Computed values

With DFT (PBEsol), we obtain for TiAg2 [P6/mmm] a bulk modulus K of 131 GPa.
With DFT (PBEsol), we obtain for In2BP3 [#119] a bulk modulus K of 86 GPa.
Calculations on Y6TeS12 [#148] with DFT (PBEsol) yield a bulk modulus K of 67 GPa.
Calculations on Ga2BP3 [#44] with MACE-MPA-0+D3(BJ) (machine-learned potential) yield a bulk modulus K of 90 GPa.
With DFT (PBEsol), we obtain for intermetallic ZrNb [#221] a bulk modulus K of 129 GPa.
Calculations on Zn2Ga3ScO8 [R-3m] with DFT (PBEsol) yield a bulk modulus K of 177 GPa.
With hybrid DFT (HSE06), we obtain for the cesium tin hydride CsSnH [#40] a bulk modulus K of 12 GPa.
With DFT (PBEsol), we obtain for Pt3Cu2 [P-3m1] a bulk modulus K of 240 GPa.
Calculations on the beryllium mercury sulfide BeHgS2 [#8] with MACE-MPA-0 (machine-learned potential) yield a bulk modulus K of 63 GPa.
Calculations on intermetallic CoPt7 [#225] with PET-OMat-S (machine-learned potential) yield a bulk modulus K of 223 GPa.
Calculations on CuRbCs4O2S [#123] with DFT (PBEsol) yield a bulk modulus K of 23 GPa.
Calculations on ScSn2NbO6 [Amm2] with PET-OMAD-S (machine-learned potential) yield a bulk modulus K of 98 GPa.
With DFT (PBEsol), we obtain for intermetallic TiCuZnIn [#47] a bulk modulus K of 116 GPa.
Calculations on the barium palladium phosphide Ba2Pd3P [#25] with DFT (PBEsol) yield a bulk modulus K of 66 GPa.
With SevenNet-l3i5+D3(BJ) (machine-learned potential), we obtain for the aluminum titanium oxide Al2Ti4O11 [#2] a bulk modulus K of 22 GPa.
Calculations on ZrSn2S3Se3 [P3m1] with rVV10 yield a bulk modulus K of 35 GPa.
With DFT (PBEsol), we obtain for Lu4Si3GeS4 [#121] a bulk modulus K of 97 GPa.
Calculations on the lithium titanium ruthenium phosphide LiTiRuP [#216] with DFT (PBEsol) yield a bulk modulus K of 179 GPa.
Calculations on SbAlSe3 [#160] with DFT-LDA yield a bulk modulus K of 43 GPa.
With SevenNet-l3i5 (machine-learned potential), we obtain for CaB2HfO6 [#167] a bulk modulus K of 111 GPa.
Calculations on the strontium rhodium arsenide SrRhAs [#194] with GAM yield a bulk modulus K of 61 GPa.
With DFT (PBEsol), we obtain for intermetallic ZnInGa3 [#8] a bulk modulus K of 58 GPa.
With GFN1-xTB (tight binding), we obtain for In5As4Sb [I-4] a bulk modulus K of 49 GPa.
Calculations on the zinc aluminum tin phosphide ZnAl2SnP4 [#121] with PET-OMAD-S (machine-learned potential) yield a bulk modulus K of 77 GPa.